Calculated properties

Task: estimate the r2SCAN meta-GGA result for ScFeNiSi2 in I-4m2.
Answer: interband ε2 (3 eV) 11 and interband ε2 (5 eV) 8.4

Task: estimate the r2SCAN meta-GGA result for MnCo2Sn3 in Cmmm, No. 65.
Answer: sizes of spin moments (with spin-orbit coupling, Mn) 3.32 μB

Task: estimate the r2SCAN meta-GGA result for Hf3NiPdAuAl3 in P-6, No. 174.
Answer: elastic constant (C11) 242 GPa, elastic constant (C12) 81.8 GPa, elastic constant (C13) 143 GPa, elastic constant (C33) 171 GPa and elastic constant (C44) 105 GPa

Task: estimate the r2SCAN with spin–orbit coupling result for Nb3O7F in Cm, No. 8.
Answer: valence spin splitting 0.00 meV, conduction spin splitting 3 meV and conduction spin splitting coefficient α 0.06 eV Å

Task: estimate the r2SCAN meta-GGA result for TiPd4Zn2Sn in P4/mmm, No. 123.
Answer: states at the Fermi level per eV per atom of its element (Ti 3d) 1.86, states at the Fermi level per eV per atom of its element (Pd 4d) 0.27, states at the Fermi level per eV per atom of its element (Zn 3d) 0.008, states at the Fermi level per eV per atom of its element (Sn 5s) 0.090 and states at the Fermi level per eV per atom of its element (Sn 5p) 0.33

Q: What does r2SCAN+rVV10 give for VTe5 in Cmcm, No. 63?
A: The states at Fermi level with spin-orbit coupling is 0.13 per eV per atom.

Task: estimate the r2SCAN shifted to the HSE06 gap result for Sc2SnSe4 in Cmcm, No. 63.
Answer: refractive index at long wavelengths 3.12, electronic permittivity 9.71, refractive index at 589 nm 3.63, birefringence at long wavelengths 0.154, birefringence at 589 nm 0.306 and onset of direct absorption at 1 per μm 1.72 eV

Q: What does r2SCAN meta-GGA give for Ti2NiZn in P4/mmm, No. 123?
A: The interband ε2 (3 eV) is 16 and the interband ε2 (5 eV) is 9.4.

Task: estimate the r2SCAN meta-GGA result for Y5MgIn6 in Immm, No. 71.
Answer: mean Bader basin volume (Y) 18.5 Å³, mean Bader basin volume (Mg) 9.5 Å³ and mean Bader basin volume (In) 34.6 Å³

Q: What does r2SCAN+rVV10 give for Cs2SrMgI6 in Fm-3m, No. 225?
A: The highest NQR line (I) is 92.8 MHz.

Q: What does HSE06 hybrid DFT give for MgZn2V3O8 in C2/m, No. 12?
A: The theoretical least direct gap is 1.86 eV.

Q: What does r2SCAN+rVV10 give for B3N3H3F3 in R-3c, No. 167?
A: The elastic constant (C11) is 40.2 GPa, the elastic constant (C12) is 17.8 GPa, the elastic constant (C13) is 9.7 GPa, the elastic constant (C33) is 19.4 GPa, the elastic constant (C44) is 5.1 GPa and the elastic constant (C14) is -2.0 GPa.